Simulation summary

Within PBEsol, PrPdZn (space group P-62m, hexagonal) (compare: structure) (remark: 4f levels left out) is found to have a V0 (PBEsol) of 20.55 Å³ per atom and a PBEsol formation energy of -0.642 eV atom⁻¹.

Within HSE06, Ga2GeSe (space group I-42d) is found to have a calculated E_gap of 1.28 eV.

Within the study of adsorption in BEEF-vdW (on RPBE's structures), the (130) face of Zr3CAs (space group Cmcm, orthorhombic) is found to have a standard deviation of the hydrogen adsorption energy over the BEEF-vdW ensemble of 0.09 eV.

Within r²SCAN, the (310) surface of Hg2BeTe3 (space group Cmc21) is found to have a surface energy of 0.18 J/m^2.

The (110) surface of YBO3 (space group Cmcm) was studied in r2SCAN+rVV10, where its electron affinity (semilocal DFT) equals 0.60 eV and its ionization potential (semilocal DFT) equals 6.46 eV.

The point defect He_i in WRh5 (space group Cmmm, orthorhombic) was studied in r²SCAN, where its interstitial helium binding energy equals -4.68 eV, its effective volume of one added helium atom equals 7.8 Å3 and its change in the cell's net magnetic moment due to a single helium interstitial equals 0.00 μB.

Within HSE06, Pb3Ti2O7 (space group I4/mmm, tetragonal) (remark: or more) is found to have a HSE06 electron effective mass along the heaviest direction of 50 m_e.

Ni27Si36N (space group Cm, monoclinic) (no spin) was studied in r²SCAN, where its heat of formation equals -0.37 eV atom⁻¹.

Within r²SCAN, AlB2-type HfB2 is found to have a weighted surface energy of the Wulff shape of 3.18 J/m^2, a flatness of the equilibrium crystal habit of 1.016, an equilibrium crystal shape (ECS) elongation of 1, a sphericity of the equilibrium crystal shape of 0.94 and an energy of formation of a 5 nm nanocrystal of -0.819 eV atom⁻¹.

Within r²SCAN, Ta8B11 (space group Cmcm, orthorhombic) is found to have a shear modulus G of 226 GPa and a Young's modulus of 545 GPa.

Within r²SCAN, Ru4Ir5 (space group I4/mmm) is found to have an average volume per atom of 13.9 Å³ per atom.

Within HSE06, Zn2SnO4 (space group I-42d, tetragonal) is found to have a calculated lowest direct bandgap of 2.69 eV and a calculated band gap with SOC of 2.69 eV.